compound; case; functional; remark; result
reaction Rh(EtCp)(cod)* → Rh(cod)* + (EtCp)* on Rh(111) precovered with 1.3 (EtCp) per nm²; 1.57 nm² cell, cod: 1,5-cyclooctadiene; harmonic transition-state theory on r²SCAN+rVV10//rev-vdW-DF2; "the same calculation in rev-vdW-DF2 missed its lab check on clean surfaces' barriers; the energy of spin polarization is rev-vdW-DF2's; the path may rise further; only an estimate, as no saddle converged; the slab's lower magnetic state isn't used; may be too fast, as any rise to the separated fragments isn't counted"; "200 °C forward rate constant, log10(k/s⁻¹) 3.6; 300 °C forward rate constant, log10(k/s⁻¹) 5.1; 400 °C forward rate constant, log10(k/s⁻¹) 6.2"
the reaction MoO2Br2* → MoOBr2* + O* on Mo(110) precovered with 10.7 NH per nm²; 1.12 nm² cell; harmonic transition-state theory on RPBE//rev-vdW-DF2; "the layer rearranges into a higher form than its reference, and a lower one may exist; the barrier may be far too high, as the path may not begin at the reactant's lowest pose; may be too fast, as any rise to the separated fragments isn't counted"; "200 °C forward rate constant, log10(k/s⁻¹) -1.2; 300 °C forward rate constant, log10(k/s⁻¹) 1.2; 400 °C forward rate constant, log10(k/s⁻¹) 2.9"
elementary step CH₂CHCHC* → CHCHCHC* + H* at the Al/Ru-terminated (110) surface of RuAl; -; harmonic transition-state theory on r²SCAN+rVV10//rev-vdW-DF2; "the same calculation in rev-vdW-DF2 missed its lab check on barriers; the slab's lower magnetic state isn't used"; "200 °C forward rate constant, log10(k/s⁻¹) 11.2; 300 °C forward rate constant, log10(k/s⁻¹) 11.6; 400 °C forward rate constant, log10(k/s⁻¹) 11.8; log10 of the reverse rate constant in s⁻¹ at 300 °C, per site at unit coverages 6.3"
the reaction TaNBr4* → TaBr4* + N* on N-terminated ε-TaN(10-11); -; harmonic transition-state theory on rev-vdW-DF2; "this method missed its lab check on barriers; a lower path, on which other bonds change too, may exist"; "200 °C forward rate constant, log10(k/s⁻¹) -13.1; 300 °C forward rate constant, log10(k/s⁻¹) -8.6; 400 °C forward rate constant, log10(k/s⁻¹) -5.4; log10 of the reverse rate constant in s⁻¹ at 300 °C, per site at unit coverages -6.1"
reaction Co(acac)3* → Co(acac)2* + acac* on Si-terminated CoSi2(111) precovered with 16.1 Si per nm²; 1.49 nm² cell, acac: acetylacetonate; harmonic transition-state theory on RPBE//rev-vdW-DF2; "the barrier may be far too high, as the path may not begin at the reactant's lowest pose; DFT didn't follow the whole path; may be too fast, as any rise to the separated fragments isn't counted; the reactant is unbound in this method, so this means little"; "200 °C forward rate constant, log10(k/s⁻¹) 7.4; 300 °C forward rate constant, log10(k/s⁻¹) 8.9; 400 °C forward rate constant, log10(k/s⁻¹) 10.0"
reaction Ir(MeCp)(chd)* → Ir(cyclo[C(CH2)CHCHCHCH])(chd)* + H* on Ir(211) precovered with 7.7 O per nm²; 1.82 nm² cell, chd: 1,3-cyclohexadiene; harmonic transition-state theory on rev-vdW-DF2; "this method missed its lab check on clean surfaces' barriers; an adsorbate's ring lies on the surface, and has nearly left its metal; an adsorbed state may be short-lived; may be too fast, as any rise to the separated fragments isn't counted"; "200 °C forward rate constant, log10(k/s⁻¹) 1.4; 300 °C forward rate constant, log10(k/s⁻¹) 3.3; 400 °C forward rate constant, log10(k/s⁻¹) 4.7"
reaction Al(N(CH3)2)3* → Al(N(CH3)2)2* + N(CH3)2* on Al/Ni-terminated NiAl(110) precovered with 2.4 Me-amd per nm²; 1.64 nm² cell, Me-amd: N,N'-dimethylacetamidinate; harmonic transition-state theory on r²SCAN+rVV10//rev-vdW-DF2; "the same calculation in rev-vdW-DF2 missed its lab check on clean surfaces' barriers; the saddle has no imaginary mode on a rigid slab; may be too fast, as any rise to the separated fragments isn't counted"; "200 °C forward rate constant, log10(k/s⁻¹) 3.6; 300 °C forward rate constant, log10(k/s⁻¹) 5.2; 400 °C forward rate constant, log10(k/s⁻¹) 6.4"
the reaction Ru(acac)2(CO)2* → Ru(acac)2(CO)* + CO* on Ru(0001) precovered with 5.7 NH per nm²; 1.59 nm² cell, acac: acetylacetonate; harmonic transition-state theory on rev-vdW-DF2; "this method missed its lab check on clean surfaces' barriers; may be too fast, as any rise to the separated fragments isn't counted"; "200 °C forward rate constant, log10(k/s⁻¹) 9.7; 300 °C forward rate constant, log10(k/s⁻¹) 10.1; 400 °C forward rate constant, log10(k/s⁻¹) 10.4"